DFT results

With RPBE//rev-vdW-DF2, we obtain for the reaction cyclo[C(CHCH2)CHCHCHCH]* → cyclo[C(CHCH)CHCHCHCH]* + H* on Ru(10-11) (remark: not checked against measurements) a ΔE_rxn (species adsorbed separately) of -0.22 eV.

With harmonic transition-state theory on r2SCAN+rVV10//rev-vdW-DF2, we obtain for PH3(a) → PH2(a) + H(a) on the Al-terminated (001) face of θ-CuAl2 (remark: the same calculation in rev-vdW-DF2 missed its lab check on barriers) a log10 k_fwd (s⁻¹) at 200 °C of 6.2, a log10 k_fwd (s⁻¹) at 300 °C of 7.2, a log10 k_fwd (s⁻¹) at 400 °C of 8.0, a 300 °C reverse rate constant per site at unit coverages, log10(k/s⁻¹) of 3.9 and a log10 of the reactive uptake coefficient per gas-surface collision at T = 300 °C of -3.2.